HSE06 predicts that FH4KN2Zn (C2/c, #15) has a magnetization M of 0.0 Bohr magnetons per atom.
r2SCAN gives anilite (Cu7S4) a magnetization M of 0.0 Bohr magnetons per atom.
r2SCAN+rVV10 gives Ag2Ca6Cs2Sb3Sn (P4mm, #99) a magnetization M of 0.0 Bohr magnetons per atom.
r2SCAN gives Al2Li2Mg2N6Sr3 (Cm, #8) a magnetization M of 0.0 Bohr magnetons per atom.
r2SCAN gives CTa3V3 (Fd-3m, #227) a magnetization M of 0.0 Bohr magnetons per atom.
r2SCAN predicts that Ca6MnN5 (P6_3/mcm, #193) has a magnetization M of 0.0 Bohr magnetons per atom.
r2SCAN+rVV10 predicts that Br4Cl5Mg (P1, #1) has a magnetization M of 0.0 Bohr magnetons per atom.
r2SCAN+rVV10 gives KNaSr3Ir8Si8 (Cmmm) a magnetization M of 0.0 Bohr magnetons per atom.
HSE06 gives KSr2Y2Ge2O8(AsO4) (I41/acd) a magnetization M of 0.0 Bohr magnetons per atom.
r2SCAN predicts that Ag5V2O8 (P-4) has a magnetization M of 0.1 Bohr magnetons per atom.
r2SCAN gives Ba2GeSe3 (P31) a magnetization M of 0.0 Bohr magnetons per atom.
HSEsol gives Zn5Te4S (R3m) a magnetization M of 0.0 Bohr magnetons per atom.
r2SCAN+rVV10 predicts that As4ClCu4Hf8NaSe2Si8Te2 (P4/nmm, #129) has a magnetization M of 0.0 Bohr magnetons per atom.
r2SCAN predicts that AgMn2Si2Te6 (P-31c) has a magnetization M of 0.8 Bohr magnetons per atom.
r2SCAN gives CsSe3Ta (Cmc2_1, #36) a magnetization M of 0.0 Bohr magnetons per atom.
r2SCAN gives As2Pd5Pt3Te14 (P-3m1, #164) a magnetization M of 0.0 Bohr magnetons per atom.
r2SCAN gives Hf3N4 (trihafnium tetranitride) (C2/m, #12) a magnetization M of 0.0 Bohr magnetons per atom.
r2SCAN predicts that O7Sn2Ta2 (P2/c, #13) has a magnetization M of 0.0 Bohr magnetons per atom.
r2SCAN+rVV10 gives F24K8Mg7Ru (Pm-3m, #221) a magnetization M of 0.0 Bohr magnetons per atom.
r2SCANh gives Ge16IrO48SbSn6 (P1, #1) a magnetization M of 0.0 Bohr magnetons per atom.
r2SCAN predicts that CdTa3 (C2/m, #12) has a magnetization M of 0.0 Bohr magnetons per atom.
r2SCAN gives B2Se3 (R32) a magnetization M of 0.0 Bohr magnetons per atom.
HSE06+D3 gives AsBa2F (I-42d, #122) a magnetization M of 0.0 Bohr magnetons per atom.
HSEsol predicts that ordered Sn0.75Ge0.25Se (Pmc2_1, #26) has a magnetization M of 0.0 Bohr magnetons per atom.
r2SCAN predicts that Ag23O32RhSb7Sn (C2, #5) has a magnetization M of 0.0 Bohr magnetons per atom.
r2SCAN predicts that Sr2Ca2YbC3P2 (Pnma) has a magnetization M of 0.0 Bohr magnetons per atom.
r2SCAN+rVV10 gives ordered Rb0.5Na0.25Li0.25YbI3 (C2/m, #12) a magnetization M of 0.0 Bohr magnetons per atom.
r2SCAN predicts that Ge2SiTeTh2 (Amm2, #38) has a magnetization M of 0.0 Bohr magnetons per atom.
r2SCAN predicts that langbeinite-type Cs2Mg2O12W3 has a magnetization M of 0.0 Bohr magnetons per atom.
r2SCAN predicts that Ag7F48Mn7ScSm (P1, #1) (remark: 4f moments left out) has a magnetization M of 0.2 Bohr magnetons per atom.
r2SCAN predicts that B3W2 (P6_3/mmc, #194) has a magnetization M of 0.0 Bohr magnetons per atom.
r2SCAN+rVV10 predicts that RaSn12Te13 (P1) has a magnetization M of 0.0 Bohr magnetons per atom.